At the AM05 level, MgCd$_2$InPd$_6$Si$_2$ [R3m, No. 160] (remark: doubtful: it includes the strain energy of another functional's geometry) shows an energy of mixing from MgCdPd3Si and CdInPd3Si in the R3m structure of -0.090 meV/atom.